Calculated properties

- ordered PbZr₀.₅Ti₀.₅O₃ [R3m], In_Zr defect: HSE (remark: this charge state isn't settled) shortest In–O bond length, q = +3 2.09 angstrom, displacement of In from the lattice site in charge state +3 0.22 angstrom, shortest In–O bond length, q = -1 2.09 angstrom, displacement of In from the lattice site in charge state -1 0.07 angstrom